Calculated properties

KPtC₃N₃ (space group C2) by r2SCAN → net magnetization 0.00 Bohr magnetons per atom
TcBa₂NaH₆ (space group P3̄m1) by PBEsol → net magnetization 0.00 Bohr magnetons per atom